ωB97M-V//ωB97X-D3(BJ) gives the gas-phase dissociation GeMe3(vinyl) → GeMe3 + C2H3 (remark: not checked against measurements) a BDE at 0 K of 3.78 eV.
optB88-vdW on rev-vdW-DF2 geometries gives an ordered monolayer of the phosphonic acid C4H11O3P (R-PO(OH)2 → RPO3H* + ½ H2, R = butyl) on pristine Ru(0001) (4.54 molecules/nm², 2 per cell) (remark: not checked against measurements; noisy by about 0.05 eV) a bare-substrate work function of 5.32 eV.
r²SCAN + Boltzmann transport with electron-phonon scattering predicts that CuBe [Pm-3m] (remark: this method missed its lab check) has a ρ<sub>ph</sub>(295 K) of 3.84 uOhm cm and a phonon-limited electron mean free path at 295 K, calculated as ρλ divided by the phonon-limited resistivity of 16.5 nm.
DFT-r2SCAN gives Ti in the symmetric tilt Σ3(112)/[1-10] GB of fcc Cu (solute concentration at the boundary of 1 atom/0.63 nm²) (remark: only its sign was checked against measurements) a Rice-Wang ΔW<sub>sep</sub> per solute, no solute migration to a better surface site after cleavage (< 0 embrittling) of 0.32 eV and a change in the Griffith work of interfacial separation due to the solute (solute left at the site where cleavage finds it) of 0.08 J/m^2.
PBE0-D3(BJ)/SMD//B3LYP-D4 predicts that the process HF + SiH<sub>2</sub>(SiH<sub>3</sub>)<sub>2</sub> → SiHF(SiH<sub>3</sub>)<sub>2</sub> + H<sub>2</sub> in the aqueous phase (pure water as a continuum only, non-dissociated solutes at 1 mol/L) (remark: checked against only a few measurements; the continuum hydrates HF too weakly) has a reaction free energy at 25 °C of -63.7 kJ mol⁻¹.
ωB97M-V without VV10//ωB97X-D3(BJ) predicts that gaseous In(vinyl)3 (name: trivinylindium) has a dipole moment of 0.00 D.
DFT-r2SCAN predicts that an H atom (neighbours Zn at 1.72 Å (which has 4 O); nearest O at 2.29 and 2.31 Å) with the most spin in its sphere at interstitial H (charge 0; as H on metal; nearest metals Zn at 1.7 Å, Ga at 2.3 Å, Ga at 2.6 Å, Ga at 2.9 Å and Ga at 3.0 Å) in amorphous 1:2:1 indium-gallium-zinc oxide (remark: a learned potential made the glass; this form is never the stable one in HSE06) has a one-third of the trace of the ¹H hyperfine tensor of 1021 MHz, an A<sub>min</sub>(¹H) (hyperfine principal value of smallest magnitude) of 1020 MHz, an A<sub>mid</sub>(¹H) (hyperfine principal value of intermediate magnitude) of 1021 MHz and an A<sub>max</sub>(¹H) (hyperfine principal value of largest magnitude) of 1023 MHz.
r²SCAN ΔSCF on r²SCAN+rVV10 geometries predicts that an O atom (bonded to P and 2 In of the surface) of reacted O3 (split into 3 × O (on In and P)) on bare InP(110) (coverage 0.68 per nm²) (remark: not checked against measurements; other products may be lower) has an O 1s binding energy minus that of O bonded to O in gaseous O<sub>3</sub> of -6.02 eV, an initial-state O 1s CLS vs O bonded to O in O<sub>3</sub>(g) of -2.76 eV and a final-state part of ΔBE(O 1s) vs. O bonded to O in O<sub>3</sub>(g) of -3.26 eV.
LAK on r²SCAN geometries predicts that an O atom (bonded to 4 In at 2.12 to 2.27 Å) in amorphous In-Ga-Zn oxide (In:Ga:Zn = 3:1:1) (defect-free, quenched sample 1) (remark: such values missed their lab check; a learned potential made the glass) has a ¹⁷O QCC (C_Q) of 1.99 MHz.
DFT-r2SCAN predicts that a substitutional tellurium impurity at the oxygen site in monoclinic ZrO<sub>2</sub> (ground-state structure at each charge state q) (remark: the supercell may bias an open shell's anisotropy; not checked against measurements) has a lowest eigenvalue of the elastic dipole tensor in charge state -1, with the Fermi level at the VBM (positive for lattice expansion) of 7.7 eV, an elastic dipole tensor, middle principal component, q = -1, E<sub>F</sub> at VBM, positive if the defect expands the lattice of 19.2 eV and a highest principal component of the elastic dipole tensor, P<sub>max</sub> (charge state -1, Fermi level at the valence band maximum, positive for expansion of the host) of 38.2 eV.
r²SCAN+rVV10 gives a free-standing (010) film of 7 cation layers cut from brookite (Pbca) TiO2 (indexed on a 9.2 × 5.4 × 5.1 Å cell, bare) (remark: not checked against measurements; these methods wrongly put other TiO2 phases below rutile) a relative energy with respect to the bulk rutile phase (P42/mnm) of 252.8 meV per cation and an energy of the bulk counterpart above bulk rutile (P42/mnm) of -15.8 meV per cation.
harmonic transition-state theory on r²SCAN+rVV10//rev-vdW-DF2 predicts that the reaction Al(acac)* → Al* + acac* on Al-terminated RuAl(100) (acac: acetylacetonate) (remark: the same calculation in rev-vdW-DF2 missed its lab check on barriers) has a decadic logarithm of the forward rate coefficient in s⁻¹ at 200 °C of 0.1, a decadic logarithm of the forward rate coefficient in s⁻¹ at 300 °C of 2.7, a decadic logarithm of the forward rate coefficient in s⁻¹ at 400 °C of 4.5 and a log10 of the reverse rate constant in s⁻¹ at 300 °C, per site at unit coverages of 12.5.
DFT-r2SCAN predicts that an O vacancy occupied by two H in amorphous In-Ga-Zn oxide with In:Ga:Zn = 1:1:4 (E<sub>F</sub> = E<sub>C</sub>, with ½O<sub>2</sub> and ½H<sub>2</sub> as reference states) (remark: a learned potential made the glass; not checked against measurements) has a formation energy spread (1σ) over sites at charge +2 of 0.31 eV and a formation energy spread (1σ) over sites at charge 0 of 0.42 eV.
RPBE//r²SCAN+rVV10 predicts that MoOF4 adsorbed on bare Co(0001) (0.84 nm² cell) (remark: not checked against measurements; the adsorbed molecule has a nearly broken bond) has a molecular E<sub>ads</sub>, negative for exothermic adsorption of 0.46 eV.
harmonic transition-state theory on r²SCAN+rVV10//rev-vdW-DF2 predicts that the surface reaction CH<sub>3</sub>CH<sub>2</sub>CH<sub>2</sub>CH<sub>2</sub>_ads → CH<sub>3</sub>CH<sub>2</sub>CH<sub>2</sub>CH_ads + H_ads on NiSi(010) terminated by both Ni and Si atoms (axis convention b < a < c) (remark: the same calculation in rev-vdW-DF2 missed its lab check on barriers) has a decadic logarithm of the forward rate coefficient in s⁻¹ at 200 °C of -1.3, a decadic logarithm of the forward rate coefficient in s⁻¹ at 300 °C of 1.2, a decadic logarithm of the forward rate coefficient in s⁻¹ at 400 °C of 3.0 and a log10 of the reverse rate constant in s⁻¹ at 300 °C, per site at unit coverages of -0.6.
ωB97M-V//ωB97X-D3(BJ) gives the gas-phase dissociative electron attachment e⁻ + ScCl2(OMe) → ScCl(OMe) + Cl⁻ (remark: not checked against measurements) a thermochemical onset at 0 K of 1.64 eV.
r²SCAN with HSE06 band edges gives a titanium interstitial in wurtzite AlN [No. 186] (growth conditions chosen to minimise the dopant's formation energy, Ti chemical potential -0.99 eV referenced to the element) (remark: a lower state may be missing; an unsure finite-size correction; not checked against measurements) a defect formation energy at the valence band maximum (q = +4) of -2.23 eV and a defect formation energy at the valence band maximum (q = +3) of -1.19 eV.
scalar-relativistic ωB97M-V predicts that an isolated neutral Li–K atom pair (lowest-energy state found, zero impact parameter, as a function of c.m. collision energy) (remark: not checked against measurements) has a classical turning point at 1000 eV of 0.2437 Å and a classical turning point at 3000 eV of 0.1283 Å.
B3LYP-D4/C-PCM with no outer waters gives aqueous [SnF2(OH)3(H2O)]⁻ (octahedral, singlet) a maximum harmonic vibrational wavenumber of 3810 cm⁻¹.
B2GP-PLYP-D3(BJ)//ωB97X-D3(BJ) predicts that the gas-phase dissociative ionization e⁻ + Mo(NtBu)2Me2 → Mo(NtBu)2Me⁺ + CH3 + 2 e⁻ (remark: not checked against measurements) has a thermochemical onset at 0 K of 9.16 eV.
r²SCAN+rVV10 predicts that one Pd atom adsorbed on clean p(2×2)-reconstructed Si(100) with asymmetric dimers (remark: this method missed its lab check on barriers) has a lowest hopping diffusion barrier of 0.509 eV and an adatom migration barrier for hopping in the second most favourable direction of 0.635 eV.
detailed balance with unit sticking on rev-vdW-DF2 gives SiCl<sub>2</sub> on the silicon-terminated IrSi(011) surface, Miller index referred to axes b < a < c (remark: this method missed its lab check on binding energies; some starts fell apart, so it may be short-lived) a log₁₀ of the desorption rate coefficient in s⁻¹ at 200 °C of -14.2, a log₁₀ of the desorption rate coefficient in s⁻¹ at 300 °C of -8.7 and a log₁₀ of the desorption rate coefficient in s⁻¹ at 400 °C of -5.0.
DFT-r2SCAN predicts that interstitial O in non-crystalline In-Zn oxide of metal ratio In:Zn = 1:2 (at a site where it rests at charge 0 as a peroxide ion, with O bonded to Zn at 1.97 Å, In at 2.09 Å, and O bonded to Zn at 2.06 Å, Zn at 2.12 Å, Zn at 2.18 Å, Fermi level at the conduction band minimum, against ½O2) (remark: a learned potential made the glass; not checked against measurements, and a related check on crystals missed; a single hole may be bound too weakly; one site in one model; a lower form of another sort isn't counted) has an E^f (q = -1) of 0.41 eV.
r²SCAN+rVV10//rev-vdW-DF2 gives iridium(III) iodide [Fddd, orthorhombic] (remark: not checked against measurements) a harmonic formation free energy at 200 °C relative to solid Ir and gaseous I2 at 1 bar of -0.183 eV per atom, a harmonic formation free energy at 300 °C relative to solid Ir and gaseous I2 at 1 bar of -0.121 eV per atom and a harmonic formation free energy at 400 °C relative to solid Ir and gaseous I2 at 1 bar of -0.060 eV per atom.
HSE06 on r²SCAN geometries gives an O atom (bonded to 1 In, 1 Ga and 1 Zn; 2.75 Å from the defect) at an O vacancy holding two H (charge +2; as one H on metal and a hydroxyl; the missing O was bonded to 2 Ga and 1 Zn; nearest metals Ga at 1.8 Å, Ga at 1.9 Å, Zn at 2.1 Å, Ga at 2.5 Å and Ga at 3.7 Å) in amorphous In-Ga-Zn oxide (In:Ga:Zn = 2:1:1) (remark: such values missed their lab check; a learned potential made the glass) a ¹⁷O QCC (C_Q) of 5.05 MHz.
rev-vdW-DF2 gives freestanding monolayer h-BN with Cr substituted at the N site (remark: depends on the cell's size; not checked against measurements) a formation energy when neutral (from bcc Cr and N2 gas) of 9.51 eV.
scalar-relativistic PBE0 gives an isolated neutral Ne–Co atom pair (pair energy minus the sum of the isolated-atom energies, lowest state found) (remark: not checked against measurements) an interaction energy ΔE<sub>int</sub> at 1.6 Å of 2.768 eV, an interaction energy ΔE<sub>int</sub> at 1.8 Å of 1.325 eV, an interaction energy ΔE<sub>int</sub> at 2 Å of 0.757 eV, an interaction energy ΔE<sub>int</sub> at 2.2 Å of 0.483 eV, an interaction energy ΔE<sub>int</sub> at 2.4 Å of 0.300 eV and an interaction energy ΔE<sub>int</sub> at 2.6 Å of 0.180 eV.
B3LYP-D4/C-PCM gives the second transition state in the aqueous cleavage of the In-O bond of In(OH)2(H2O)-OZn(OH)(H2O)2 (a cluster model of an oxide of In, Ga, Zn or Sn, such as IGZO or ITO) by F⁻ (3 further explicit waters, etchant at 1 mol/L, a path on which the metal first binds the new group; at this point: In-O breaks) a distance between the central In and the leaving O of 3.111 Å and an imaginary frequency (absolute value) of 101 cm⁻¹.
DD-PBE0 predicts that H_i in a-In-Ga-Zn-O (In:Ga:Zn = 2:1:3) (sample #7 (162 atoms), Fermi level at the CBM, relative to ½H<sub>2</sub>) (remark: a learned potential made the glass; the activation energy is too high, to judge by measurements) has a ΔE<sub>f</sub>(min) + ΔE<sub>m</sub>(long-range) for charge state +1 of 0.52 eV.
r²SCAN+rVV10//rev-vdW-DF2 gives CH<sub>3</sub>NH* decomposition to CH<sub>3</sub>N* + H* on the Si termination of C49-TiSi<sub>2</sub>(021) in the a < c < b cell setting (remark: not checked against measurements) an energy of reaction with all species adsorbed separately of 0.12 eV.
DFT-r2SCAN gives an O atom (bonded to 1 In and 2 Ga; 2.90 Å from the defect) at interstitial H (charge +1; as a hydroxyl; nearest metals In at 2.6 Å, Ga at 2.8 Å, In at 2.8 Å, Ga at 3.0 Å and Ga at 3.0 Å) in amorphous ternary oxide containing indium and gallium in a mole ratio of 1 to 1 (remark: such values missed their lab check; a learned potential made the glass) a ¹⁷O QCC (C_Q) of 5.78 MHz and a η<sub>Q</sub> of 0.40.
DFT-r2SCAN predicts that interstitial O at the coincidence interface of Al3Sc(111) with Ti-terminated TiN(111) (one solute atom per 0.87 nm², matched at 1:4 surface cells, rotated by 0°, TiN strained by -3.4% and -3.4%) (remark: this method missed its lab check; an idealized interface, with no sites tried inside the TiN; the conductor would break within itself first) has a change in Griffith work of interfacial separation per solute atom (Rice-Wang, negative if embrittling), solute on the Al<sub>3</sub>Sc fracture surface of -1.16 eV and a change in Griffith work of interfacial separation due to the solute, per unit area, solute on the Al<sub>3</sub>Sc free surface after cleavage of -0.21 J/m^2.